Simulation summary

orthorhombic HgCd2Te3 (Cmc21, #36) by phonons at Γ and the response to a field (r2SCAN+rVV10) -> static permittivity entered in the AMSET transport calculation 12.9, effective polar optical phonon energy 15 meV
chalcopyrite AgAlTe2, temperature: 600, bands: hse06, carriers: electrons, doping: 19 by phonons at Γ and the response to a field (r2SCAN) -> static permittivity entered in the AMSET transport calculation 9.5, effective polar optical phonon energy 27 meV